Calculated properties

Formula, System, Theory, Result
pair of neutral Ca and Sr atoms in vacuum, putative electronic ground state, scalar-relativistic r²SCAN, energy of the next electron configuration found above the lowest at 2.6 Å separation 0.32 eV; energy of the next electron configuration found above the lowest at 2.8 Å separation 0.03 eV; energy of the next electron configuration found above the lowest at 3 Å separation 0.25 eV; energy of the next electron configuration found above the lowest at 3.25 Å separation 0.36 eV; energy of the next electron configuration found above the lowest at 3.5 Å separation 0.03 eV; energy of the next electron configuration found above the lowest at 3.75 Å separation 0.24 eV
pair of neutral P and Ca atoms in vacuum, putative electronic ground state, scalar-relativistic r²SCAN, energy of the next electron configuration found above the lowest at 0.35 Å separation 0.12 eV; energy of the next electron configuration found above the lowest at 0.4 Å separation 0.72 eV; energy of the next electron configuration found above the lowest at 0.7 Å separation 0.30 eV; energy of the next electron configuration found above the lowest at 0.8 Å separation 0.65 eV; energy of the next electron configuration found above the lowest at 0.9 Å separation 0.89 eV; energy of the next electron configuration found above the lowest at 1 Å separation 0.24 eV
pair of neutral H and S atoms in vacuum, putative electronic ground state, scalar-relativistic r²SCAN, energy of the next electron configuration found above the lowest at 0.05 Å separation 0.68 eV; energy of the next electron configuration found above the lowest at 0.07 Å separation 0.98 eV
pair of neutral Tc and Bi atoms in vacuum, putative electronic ground state, scalar-relativistic r²SCAN, energy of the next electron configuration found above the lowest at 0.4 Å separation 0.34 eV; energy of the next electron configuration found above the lowest at 0.45 Å separation 0.03 eV; energy of the next electron configuration found above the lowest at 0.5 Å separation 0.79 eV; energy of the next electron configuration found above the lowest at 0.6 Å separation 0.71 eV; energy of the next electron configuration found above the lowest at 1 Å separation 0.08 eV; energy of the next electron configuration found above the lowest at 1.1 Å separation 0.53 eV
pair of neutral Rh and Ir atoms in vacuum, putative electronic ground state, scalar-relativistic r²SCAN, energy of the next electron configuration found above the lowest at 0.4 Å separation 0.04 eV; energy of the next electron configuration found above the lowest at 0.45 Å separation 0.32 eV; energy of the next electron configuration found above the lowest at 0.5 Å separation 0.17 eV; energy of the next electron configuration found above the lowest at 0.6 Å separation 0.60 eV; energy of the next electron configuration found above the lowest at 0.7 Å separation 0.16 eV; energy of the next electron configuration found above the lowest at 0.8 Å separation 0.44 eV
pair of neutral Al and Ta atoms in vacuum, putative electronic ground state, scalar-relativistic r²SCAN, energy of the next electron configuration found above the lowest at 1.2 Å separation 0.17 eV; energy of the next electron configuration found above the lowest at 1.3 Å separation 0.29 eV; energy of the next electron configuration found above the lowest at 1.4 Å separation 0.65 eV; energy of the next electron configuration found above the lowest at 1.5 Å separation 0.98 eV; energy of the next electron configuration found above the lowest at 1.6 Å separation 0.68 eV; energy of the next electron configuration found above the lowest at 1.8 Å separation 0.13 eV
an isolated pair of neutral He and Ca atoms, lowest electronic state found, scalar-relativistic r²SCAN, energy of the next electron configuration found above the lowest at 0.6 Å separation 0.06 eV; energy of the next electron configuration found above the lowest at 0.7 Å separation 0.63 eV; energy of the next electron configuration found above the lowest at 0.8 Å separation 0.90 eV; energy of the next electron configuration found above the lowest at 1 Å separation 0.92 eV; energy of the next electron configuration found above the lowest at 1.1 Å separation 0.88 eV; energy of the next electron configuration found above the lowest at 1.2 Å separation 0.84 eV
pair of neutral Nb and Ta atoms in vacuum, putative electronic ground state, scalar-relativistic r²SCAN, energy of the next electron configuration found above the lowest at 0.35 Å separation 0.01 eV; energy of the next electron configuration found above the lowest at 0.4 Å separation 0.16 eV; energy of the next electron configuration found above the lowest at 1.5 Å separation 0.52 eV; energy of the next electron configuration found above the lowest at 1.6 Å separation 0.17 eV; energy of the next electron configuration found above the lowest at 1.8 Å separation 0.17 eV; energy of the next electron configuration found above the lowest at 2 Å separation 0.40 eV
homonuclear pair of neutral sulfur atoms in isolation, putative electronic ground state, scalar-relativistic r²SCAN, energy of the next electron configuration found above the lowest at 0.15 Å separation 0.25 eV; energy of the next electron configuration found above the lowest at 0.4 Å separation 0.70 eV; energy of the next electron configuration found above the lowest at 0.5 Å separation 0.98 eV; energy of the next electron configuration found above the lowest at 0.6 Å separation 0.84 eV; energy of the next electron configuration found above the lowest at 0.7 Å separation 0.71 eV; energy of the next electron configuration found above the lowest at 0.8 Å separation 0.08 eV
an isolated pair of neutral Rb and Bi atoms, lowest electronic state found, scalar-relativistic r²SCAN, energy of the next electron configuration found above the lowest at 0.35 Å separation 0.60 eV; energy of the next electron configuration found above the lowest at 0.6 Å separation 0.78 eV; energy of the next electron configuration found above the lowest at 0.7 Å separation 0.45 eV; energy of the next electron configuration found above the lowest at 2.2 Å separation 0.69 eV; energy of the next electron configuration found above the lowest at 2.4 Å separation 0.02 eV; energy of the next electron configuration found above the lowest at 2.6 Å separation 0.54 eV
pair of neutral Li and V atoms in vacuum, putative electronic ground state, scalar-relativistic r²SCAN, energy of the next electron configuration found above the lowest at 1.1 Å separation 0.02 eV; energy of the next electron configuration found above the lowest at 1.2 Å separation 0.17 eV; energy of the next electron configuration found above the lowest at 1.3 Å separation 0.12 eV; energy of the next electron configuration found above the lowest at 1.4 Å separation 0.39 eV; energy of the next electron configuration found above the lowest at 1.5 Å separation 0.32 eV; energy of the next electron configuration found above the lowest at 1.6 Å separation 0.21 eV
pair of neutral Fe and Hg atoms in vacuum, putative electronic ground state, scalar-relativistic r²SCAN, energy of the next electron configuration found above the lowest at 0.5 Å separation 0.85 eV; energy of the next electron configuration found above the lowest at 0.6 Å separation 0.52 eV; energy of the next electron configuration found above the lowest at 0.7 Å separation 0.43 eV; energy of the next electron configuration found above the lowest at 0.8 Å separation 0.43 eV; energy of the next electron configuration found above the lowest at 0.9 Å separation 0.30 eV; energy of the next electron configuration found above the lowest at 1 Å separation 0.02 eV
pair of neutral Be and Y atoms in vacuum, putative electronic ground state, scalar-relativistic r²SCAN, energy of the next electron configuration found above the lowest at 1.8 Å separation 0.01 eV; energy of the next electron configuration found above the lowest at 2 Å separation 0.48 eV; energy of the next electron configuration found above the lowest at 2.2 Å separation 0.56 eV; energy of the next electron configuration found above the lowest at 2.4 Å separation 0.35 eV
an isolated pair of neutral Ag and Pb atoms, lowest electronic state found, scalar-relativistic r²SCAN, energy of the next electron configuration found above the lowest at 0.6 Å separation 0.14 eV; energy of the next electron configuration found above the lowest at 0.9 Å separation 0.30 eV; energy of the next electron configuration found above the lowest at 1 Å separation 0.90 eV; energy of the next electron configuration found above the lowest at 1.1 Å separation 0.32 eV; energy of the next electron configuration found above the lowest at 1.2 Å separation 0.46 eV; energy of the next electron configuration found above the lowest at 1.3 Å separation 0.86 eV
pair of neutral Se and Tl atoms in vacuum, putative electronic ground state, scalar-relativistic r²SCAN, energy of the next electron configuration found above the lowest at 0.35 Å separation 0.36 eV; energy of the next electron configuration found above the lowest at 0.4 Å separation 0.77 eV; energy of the next electron configuration found above the lowest at 0.45 Å separation 0.17 eV; energy of the next electron configuration found above the lowest at 0.5 Å separation 0.55 eV; energy of the next electron configuration found above the lowest at 0.6 Å separation 0.49 eV; energy of the next electron configuration found above the lowest at 2.2 Å separation 0.89 eV
an isolated pair of neutral P and W atoms, lowest electronic state found, scalar-relativistic r²SCAN, energy of the next electron configuration found above the lowest at 1.3 Å separation 0.64 eV; energy of the next electron configuration found above the lowest at 1.4 Å separation 0.77 eV; energy of the next electron configuration found above the lowest at 1.5 Å separation 0.62 eV; energy of the next electron configuration found above the lowest at 1.6 Å separation 0.59 eV; energy of the next electron configuration found above the lowest at 1.8 Å separation 0.68 eV; energy of the next electron configuration found above the lowest at 2 Å separation 0.87 eV
pair of neutral K and Co atoms in vacuum, putative electronic ground state, scalar-relativistic r²SCAN, energy of the next electron configuration found above the lowest at 1.6 Å separation 0.46 eV; energy of the next electron configuration found above the lowest at 1.8 Å separation 0.90 eV; energy of the next electron configuration found above the lowest at 2 Å separation 0.47 eV; energy of the next electron configuration found above the lowest at 2.2 Å separation 0.25 eV; energy of the next electron configuration found above the lowest at 2.4 Å separation 0.15 eV
an isolated pair of neutral Ca and W atoms, lowest electronic state found, scalar-relativistic r²SCAN, energy of the next electron configuration found above the lowest at 0.9 Å separation 0.20 eV; energy of the next electron configuration found above the lowest at 1.1 Å separation 0.93 eV; energy of the next electron configuration found above the lowest at 1.2 Å separation 0.10 eV; energy of the next electron configuration found above the lowest at 1.3 Å separation 0.07 eV; energy of the next electron configuration found above the lowest at 1.4 Å separation 0.40 eV; energy of the next electron configuration found above the lowest at 1.5 Å separation 0.68 eV
homonuclear pair of neutral cobalt atoms in isolation, putative electronic ground state, scalar-relativistic r²SCAN, energy of the next electron configuration found above the lowest at 0.7 Å separation 0.47 eV; energy of the next electron configuration found above the lowest at 0.8 Å separation 0.36 eV; energy of the next electron configuration found above the lowest at 0.9 Å separation 0.12 eV; energy of the next electron configuration found above the lowest at 1 Å separation 0.19 eV; energy of the next electron configuration found above the lowest at 1.1 Å separation 0.40 eV; energy of the next electron configuration found above the lowest at 1.2 Å separation 0.10 eV
pair of neutral B and Hg atoms in vacuum, putative electronic ground state, scalar-relativistic r²SCAN, energy of the next electron configuration found above the lowest at 1.5 Å separation 0.52 eV; energy of the next electron configuration found above the lowest at 1.6 Å separation 0.59 eV; energy of the next electron configuration found above the lowest at 1.8 Å separation 0.84 eV; energy of the next electron configuration found above the lowest at 2.2 Å separation 0.79 eV
pair of neutral N and Xe atoms in vacuum, putative electronic ground state, scalar-relativistic r²SCAN, energy of the next electron configuration found above the lowest at 0.9 Å separation 0.05 eV; energy of the next electron configuration found above the lowest at 2 Å separation 0.36 eV; energy of the next electron configuration found above the lowest at 2.2 Å separation 0.69 eV
pair of neutral Be and Sc atoms in vacuum, putative electronic ground state, scalar-relativistic r²SCAN, energy of the next electron configuration found above the lowest at 2 Å separation 0.53 eV; energy of the next electron configuration found above the lowest at 2.2 Å separation 0.32 eV
pair of neutral Kr and La atoms in vacuum, putative electronic ground state, scalar-relativistic r²SCAN, energy of the next electron configuration found above the lowest at 1.8 Å separation 0.25 eV; energy of the next electron configuration found above the lowest at 2 Å separation 0.25 eV; energy of the next electron configuration found above the lowest at 2.2 Å separation 0.03 eV; energy of the next electron configuration found above the lowest at 2.4 Å separation 0.08 eV; energy of the next electron configuration found above the lowest at 2.6 Å separation 0.04 eV; energy of the next electron configuration found above the lowest at 2.8 Å separation 0.02 eV
pair of neutral V and Ta atoms in vacuum, putative electronic ground state, scalar-relativistic r²SCAN, energy of the next electron configuration found above the lowest at 1.6 Å separation 0.48 eV; energy of the next electron configuration found above the lowest at 1.8 Å separation 0.31 eV; energy of the next electron configuration found above the lowest at 2 Å separation 0.17 eV
an isolated pair of neutral Sc and Hf atoms, lowest electronic state found, scalar-relativistic r²SCAN, energy of the next electron configuration found above the lowest at 1.5 Å separation 0.06 eV; energy of the next electron configuration found above the lowest at 1.6 Å separation 0.34 eV; energy of the next electron configuration found above the lowest at 1.8 Å separation 0.02 eV; energy of the next electron configuration found above the lowest at 2 Å separation 0.30 eV; energy of the next electron configuration found above the lowest at 2.2 Å separation 0.10 eV
pair of neutral Mg and Cs atoms in vacuum, putative electronic ground state, scalar-relativistic r²SCAN, energy of the next electron configuration found above the lowest at 0.6 Å separation 0.93 eV; energy of the next electron configuration found above the lowest at 0.7 Å separation 0.33 eV; energy of the next electron configuration found above the lowest at 0.8 Å separation 0.08 eV; energy of the next electron configuration found above the lowest at 0.9 Å separation 0.03 eV; energy of the next electron configuration found above the lowest at 1 Å separation 0.03 eV; energy of the next electron configuration found above the lowest at 1.1 Å separation 0.02 eV
pair of neutral Co and Tc atoms in vacuum, putative electronic ground state, scalar-relativistic r²SCAN, energy of the next electron configuration found above the lowest at 0.8 Å separation 0.78 eV; energy of the next electron configuration found above the lowest at 0.9 Å separation 0.43 eV; energy of the next electron configuration found above the lowest at 1 Å separation 0.01 eV; energy of the next electron configuration found above the lowest at 1.1 Å separation 0.04 eV; energy of the next electron configuration found above the lowest at 1.2 Å separation 0.03 eV; energy of the next electron configuration found above the lowest at 1.3 Å separation 0.12 eV
pair of neutral Ca and Rb atoms in vacuum, putative electronic ground state, scalar-relativistic r²SCAN, energy of the next electron configuration found above the lowest at 3 Å separation 0.27 eV; energy of the next electron configuration found above the lowest at 3.25 Å separation 0.05 eV; energy of the next electron configuration found above the lowest at 3.5 Å separation 0.16 eV; energy of the next electron configuration found above the lowest at 3.75 Å separation 0.32 eV
pair of neutral He and As atoms in vacuum, putative electronic ground state, scalar-relativistic r²SCAN, energy of the next electron configuration found above the lowest at 0.07 Å separation 0.81 eV; energy of the next electron configuration found above the lowest at 0.1 Å separation 0.79 eV; energy of the next electron configuration found above the lowest at 0.125 Å separation 0.97 eV; energy of the next electron configuration found above the lowest at 1.6 Å separation 0.61 eV; energy of the next electron configuration found above the lowest at 1.8 Å separation 0.33 eV; energy of the next electron configuration found above the lowest at 2 Å separation 0.95 eV
pair of neutral Cr and In atoms in vacuum, putative electronic ground state, scalar-relativistic r²SCAN, energy of the next electron configuration found above the lowest at 0.9 Å separation 0.25 eV; energy of the next electron configuration found above the lowest at 1 Å separation 0.18 eV; energy of the next electron configuration found above the lowest at 1.1 Å separation 0.13 eV; energy of the next electron configuration found above the lowest at 1.2 Å separation 0.01 eV; energy of the next electron configuration found above the lowest at 1.3 Å separation 0.29 eV; energy of the next electron configuration found above the lowest at 1.4 Å separation 0.43 eV
an isolated pair of neutral Li and Zn atoms, lowest electronic state found, scalar-relativistic r²SCAN, energy of the next electron configuration found above the lowest at 1.3 Å separation 0.81 eV; energy of the next electron configuration found above the lowest at 1.4 Å separation 0.67 eV; energy of the next electron configuration found above the lowest at 1.5 Å separation 0.53 eV; energy of the next electron configuration found above the lowest at 1.6 Å separation 0.38 eV; energy of the next electron configuration found above the lowest at 1.8 Å separation 0.08 eV; energy of the next electron configuration found above the lowest at 2 Å separation 0.20 eV
an isolated pair of neutral As and Sb atoms, lowest electronic state found, scalar-relativistic r²SCAN, energy of the next electron configuration found above the lowest at 0.3 Å separation 0.29 eV; energy of the next electron configuration found above the lowest at 0.4 Å separation 0.22 eV; energy of the next electron configuration found above the lowest at 0.45 Å separation 0.67 eV; energy of the next electron configuration found above the lowest at 0.5 Å separation 0.72 eV; energy of the next electron configuration found above the lowest at 0.6 Å separation 0.09 eV; energy of the next electron configuration found above the lowest at 0.7 Å separation 0.16 eV